{"formula": "V5Ru", "sg": "Cmmm", "case": "+1.5% biaxial strain in the (100) plane, other dimensions held", "xc": "GGA-PBEsol", "remark": "without LO-TO splitting", "highest-frequency Γ mode without LO–TO splitting [cm^-1]": 290}